DFT results

Calculations on a Ga atom (bonded to 4 O at 1.83 to 1.93 Å) (the higher in coupling of 2 such) in InGaZnO<sub>4</sub> (amorphous) (undefected host, quenched structure no. 3) with DFT (r2SCAN) (remark: such values missed their lab check; a learned potential made the glass) yield a nuclear quadrupole coupling constant C_Q of ⁷¹Ga of 16.4 MHz and a quadrupolar asymmetry of 0.62.